Within a mean-field microkinetic model on optB88-vdW//rev-vdW-DF2 (worse than guessing on published processes), thermally driven ALD of Rh on Rh(211) with (1,5-cyclooctadiene)(2,4-pentanedionato)rhodium followed by H2 (doses: 10 Pa for 2 s then 100 Pa for 10 s, with 5 s purges, acac: acetylacetonate, cod: 1,5-cyclooctadiene) (remark: this model missed its lab check; every site acts as a step edge in the model; the precursor already loosens a ligand as it lands; the model has no sink for the precursor's carbon, so any that stays limits growth; no growth of Rh; that may be false, as this functional puts deposition too far uphill) is found to have a net Rh deposition per ALD cycle at 200 °C of 0.00 atoms/nm².